Calculated properties

We ran r2SCAN+rVV10 on the reaction Ru(tmm)(CO)3 → C7H5O3Ru* + H* (by C-H scission; Ru(tmm)(CO)3 = tricarbonyl(trimethylenemethane)ruthenium) at a full inhibitor layer of pentanenitrile (bound by BuCN → C5H8N* + ½ H2; 2.5 per nm²), less one molecule per cell, on clean (0001) surface of ruthenium (1.57 nm² periodic slab model) and found that its reacting C-H distance at the transition state is 1.67 Å, its reacting H-Ru distance at the transition state is 1.62 Å and its reacting C-Ru distance at the transition state is 2.12 Å.